{"formula": "the reaction SiN* → N* + Si* on Al/Ni-terminated NiAl(110)", "xc": "r²SCAN+rVV10//rev-vdW-DF2", "remark": "not checked against measurements", "reaction energy for separately adsorbed reactants and products [eV]": 0.32}